DFT results

formula, system, method, remark, result
amorphous SiO2 surface with OH at an areal density of 4.1 nm⁻², "C atom (in C4H12NSi; bonded to 2 H, N and C; one of 2 alike) of the adsorbed product of the step O-H* + SiH2(NEt2)2 → O-SiH2(NEt2)* + HNEt2, adsorbed at an areal density of 0.69/nm²", PBEsol ΔSCF on r2SCAN+rVV10 geometries, "its lab check passed, but had no case like this; one small patch, and a learned potential made the glass; the surface is metastable, as it has a lower form; the product may have lower forms", binding energy Eb of the carbon 1s level with respect to the vacuum level of the surface without adsorbates (calibrated to one measured line) 291.11 eV
"OH-terminated m-HfO2(-111) (terminal OH: 2.3 nm⁻², bridging OH: 2.3 nm⁻²)", "C atom (in C6H16HfN2; bonded to 3 H and N; C-N 1.47 Å) of the adsorbed product of the step O-H* + O-Hf(NEtMe)3* → (O)2Hf(NEtMe)2* + HNEtMe (earlier: Hf(NEtMe)4 binds at O-H and loses NEtMe as HNEtMe), adsorbed at an areal density of 0.76/nm²", HSE06 ΔSCF on r2SCAN+rVV10 geometries, "its lab check passed, but had no case like this; the product may have lower forms", binding energy Eb of the carbon 1s level with respect to the vacuum level of the surface without adsorbates (calibrated to one measured line) 289.82 eV
bare Ru(0001), "C atom (bonded to 3 H and N; one of 4 alike) of intact adsorbed SiMe2(NMe2)2, coverage 0.99 per nm²", PBEsol ΔSCF on r2SCAN+rVV10 geometries, "its lab check passed, but had no case like this", "C 1s binding energy (referenced to the Fermi level, calibrated to one measured line) 285.61 eV"